Computed values

## HCOOH* → CHOH* + O* on Mo(110) precovered with 10.7 CO/nm², simulation cell of 1.12 nm² in the surface plane
RPBE//rev-vdW-DF2 results
remark: not checked against measurements
reaction energy (each species adsorbed separately): -0.02 eV

## ZrO₂ (polar orthorhombic Pca2₁) doped with In on 6.25% of the cation sublattice and charge-balanced by vacancies on 1.56% of O sites, uniform switching with polar-spacer interchange, (111) film, ε_biax = -2%, one quasirandom Zr₃₀In₂O₆₃ cell
DFT-LDA results
remark: not checked against measurements
switching barrier: 26.7 meV per formula unit
energy of the reversed state relative to the start, with the dopants left in place: 16.0 meV per formula unit
spontaneous polarization (half the charge switched along c): 54.3 μC/cm²

## single Ag atom adsorbed on clean GaAs(110)
HSE06//r2SCAN+rVV10 results
remark: the same calculation in r2SCAN+rVV10 missed its lab check on barriers
hopping diffusion barrier in the easiest direction: 0.299 eV
hopping diffusion barrier in the second easiest direction: 0.729 eV

## Si, cobalt in an interstitial position, charge 0, spin 1/2, about D3d symmetry, nucleus: Si with 4 Si at 2.35 to 2.36 Å, 7.05 Å from the atom with the most spin, mean of 12 alike
HSE06 hybrid DFT results
remark: not HSE06's ground state; the isotropic part lacks core polarization
isotropic ²⁹Si hyperfine coupling a: 1.06 MHz
axial ²⁹Si hyperfine coupling b (A∥ = a + 2b): -0.07 MHz

## clean TiN(100) surface, F atom (bonded to C) of intact adsorbed CF, 0.86 nm⁻² coverage
r2SCAN+rVV10 results
remark: at best metastable, as a reacted form is lower
bond length F-C: 1.43 Å
height above the adsorbate-free surface's top heavy atom: 2.2 Å

## monoclinic ZrO₂ (space group P2₁/c), silicon–nitrogen complex (Si_Zr–N_O), charge 0, spin 1/2, on the O site with 4 Zr at a mean 2.21 Å, about C1 symmetry, nucleus: O with 3 Zr at 2.04 to 2.12 Å, 2.64 Å from the atom with the most spin
HSE06 hybrid DFT results
remark: this charge is never the stable one
isotropic ¹⁷O hyperfine coupling a: -3.04 MHz
axial ¹⁷O hyperfine coupling b (A∥ = a + 2b): -1.86 MHz
quadrupole coupling eQVzz/h of ¹⁷O: -1.16 MHz
field-gradient asymmetry η: 0.61
net spin on the atom (in its Voronoi cell): 0.009 electrons
net p spin on the atom (in its PAW sphere): 0.008 electrons

## bare (0001)-oriented Ru, band of the rock of CH2 bonded to C and two Ru (mixed with the twist of CH2 bonded to C and two Ru; wag of CH2 bonded to C and two Ru; the 2nd highest in wavenumber of 3 such; one mode per cell) at the reacting site after the step Et* → CH2=CH2* + H* (earlier: Et is adsorbed alone), lateral cell size 1.0 nm²
rev-vdW-DF2 results
remark: not checked against measurements; the product may have lower forms
infrared intensity (per cell, field normal to the surface): 0.0 km/mol

## MoO(OH)Br₂* dissociation to MoOBr₂* + OH* on Mo₅Si₃(110)-Si
harmonic transition-state theory on RPBE//rev-vdW-DF2 results
log10 of the forward rate constant in s⁻¹ (200 °C): 11.8
log10 of the forward rate constant in s⁻¹ (300 °C): 12.2
log10 of the forward rate constant in s⁻¹ (400 °C): 12.5
log10 of the backward rate constant in s⁻¹ (300 °C, per site at unit coverages): 11.9

## short-circuited Mo(110)/ZrO₂(001)/Mo(110) capacitor with a polar Pca2_1 film, 8 cation planes thick, bcc Mo strained to fit the film, abrupt single-domain model, polarization counted from cubic fluorite, with 1/2 O added for each outermost cation at its top interface, polarized away from the top interface
r2SCAN+rVV10 results
remark: not checked against measurements; includes any change in the interface's reconstruction
energy change from the stoichiometric interface (relative to O2 at 0 K, uncorrected): -4.24 eV per O added

## RuAl (space group Pm-3m), Sb migration by the vacancy mechanism, starting from Sb on Ru's site and a vacancy of Ru, whose lowest pair has Sb moved to Al's site
RPBE on r2SCAN geometries results
remark: the same calculation in r2SCAN missed its lab check; may not be converged with the cell's size; an upper bound
activation energy of diffusion at a fixed vacancy concentration: 2.06 eV

## dried amorphous SiO2, with strained, exposed Si and 1.4 free OH per nm², reaction O-H* + WF6 → O-WF5* + HF (first ligand exchange), periodic cell with a 1.45 nm² cross section
HSE06-D3(BJ)//r2SCAN+rVV10 results
remark: one patch of a glass that a learned potential made
calculated gap of the thin slab with its surface states (before the step): 6.90 eV
highest occupied level of the slab (before the step, relative to vacuum): -8.95 eV
lowest unoccupied level of the slab (before the step, relative to vacuum): -2.05 eV
calculated gap of the thin slab with its surface states (at the transition state): 3.99 eV
calculated gap of the thin slab with its surface states (after the step, with any gaseous product gone): 4.31 eV
highest occupied level of the slab (after the step, with any gaseous product gone, relative to vacuum): -8.97 eV

## amorphous Ga-Zn oxide (Ga:Zn = 5:1), Ga atom (bonded to 5 O; 2.44 Å from the defect) at interstitial H (charge +1; as a hydroxyl; nearest metals Ga at 2.3 Å, Ga at 2.4 Å, Ga at 2.7 Å, Ga at 2.9 Å and Ga at 3.0 Å)
LAK on r2SCAN geometries results
remark: such values missed their lab check; a learned potential made the glass
quadrupole coupling C_Q of ⁷¹Ga: 9.3 MHz

## AlN(101̄0) with 1 ML of NH₂ on Al and 1 ML of H on N (1 ML = one per top-layer atom of that element), C atom (in C5H7O2, which has no bond to the surface; bonded to O and 2 C; one of 2 alike) of reacted acetylacetone (enol) (split into C5H7O2 (with no bond to the surface) and H (on N)), 1.08 nm⁻² coverage
HSE06 ΔSCF on r2SCAN+rVV10 geometries results
remark: its lab check passed, but had no case like this; other products may be lower
core-level C 1s binding energy (from the vacuum level of the adsorbate-free surface, calibrated to one measured line): 290.93 eV

## IrSi (space group Pnma), bound F–vacancy pair, with the vacancy on the Si site,, F uptake from HF with H₂ evolution, at a site bordered by 4 Ir, counting the cost of creating the vacancy by moving one Si to its elemental phase
r2SCAN+rVV10 on rescaled r2SCAN geometries results
remark: not checked against measurements
solution energy (without zero-point energy): 4.63 eV
solution energy (with zero-point energy from r2SCAN): 4.55 eV

## Pt(111) (clean surface), ordered monolayer of the phosphonic acid C10H6F17O3P (R-PO(OH)2 → RPO3* + H2, R = 1H,1H,2H,2H-perfluorodecyl), surface density 3.75 molecules per nm², 1 in each cell
optB88-vdW on rev-vdW-DF2 geometries results
remark: this kind of calculation missed its lab check; such changes were mostly too negative; noisy by about 0.05 eV
change in work function on coating: 0.66 eV

## rutile SnO₂ (space group P4₂/mnm), nitrogen–nitrogen complex (N_O–N_O), charge +2, spin 1, about C1 symmetry, nucleus: Sn with 5 O at 2.01 to 2.06 Å and 1 N at 2.34 Å, 2.34 Å from the atom with the most spin
HSE06 hybrid DFT results
remark: the isotropic part lacks core polarization
principal ¹¹⁹Sn hyperfine value (smallest in size): -203 MHz
principal ¹¹⁹Sn hyperfine value (middle in size): -204 MHz
principal ¹¹⁹Sn hyperfine value (largest in size): -267 MHz